Computed values

Within WC, rutile VO2 (P42/mnm) (spins up-down-up-down) is found to have an energy relative to the ferromagnetically initialized solution of 64.94 meV per V atom.

orthorhombic Mg1 O6 V2 Zn1 (Amm2, No. 38) (moments aligned ↑↑↓) was studied in HSE06 hybrid DFT (remark: doubtful: the k-mesh, or the interpolation on it, may be too coarse), where its energy relative to the ferromagnetically initialized solution equals -0.607 meV per V atom.